First-principles data

Task: estimate the rev-vdW-DF2//r2SCAN+rVV10 result for the etch step Cl2(g) → Cl (on a further Ge) + Cl (on the site's own Ge), with the surface's Ge-Ge and Ge-Ge parted, and Ge-H formed (the first reaction of Cl2 near the Ge-Ge chain bond of (*Ge)(*GeH)2GeH) on (110) surface of germanium with every outermost atom terminated by a single hydrogen atom (1.36 nm² cell) (remark: r2SCAN+rVV10 missed its lab check on barriers; a lower path may exist; another bond may react more easily).
Answer: forward barrier from the adsorbed state 0.60 eV, barrier height relative to the separated reactants 0.35 eV and backward activation energy E_a,b 1.75 eV